P [Cmce], black-phosphorus-type structure, axes a < c < b, in tension along [001], other stresses relaxed by r2SCAN+rVV10 -> distance between the P-P neighbours that the load stretches most (at 27.5% tensile strain) 2.345 Å, distance between the P-P neighbours that the load stretches most (at 30% tensile strain) 2.362 Å, distance between the P-P neighbours that the load stretches most (at 32.5% tensile strain) 2.378 Å